Q: What does GGA-PBEsol give for monoclinic ordered Hf0.5Zr0.5O2 [Pc, no. 7] (+0.75% strain applied along the [001] axis) (remark: doubtful)?
A: The hole effective mass (harmonic mean over directions) is 2.507 m0.

Q: What does GGA-PBEsol give for tetragonal Y2O3 [P-421c, no. 114] ((110) biaxial strain, ε∥ = +2.4%, ε⊥ = 0) (remark: doubtful)?
A: The hole effective mass (harmonic mean over directions) is 3.308 m0.